Calculated properties

| Crystal | Symmetry | Functional | Lowest zone-center optical phonon frequency (negative if imaginary) [1/cm] |
|---|---|---|---|
| CuGdO3 | Pnma, no. 62 | r²SCAN | 76.84 |